DFT results

rhombohedral LiSbTe2 in R-3m / HSE06 / theoretical band gap 1.02 eV
zinc-blende ZnS in F-43m, +2.4% biaxial strain in the (001) plane, other dimensions held / Stillinger-Weber (force field) / lowest optical phonon at the zone centre (negative if imaginary) 451.8 cm⁻¹
rhombohedral HfSiC2 in R3m, biaxial ε∥ = -2.4%, (0001) plane / r2SCAN / strain normal to the (0001) plane 1.208 %
tetragonal Be8Se5S3 in I-4m2 / PBEsol / volume 15.9 Å³ per atom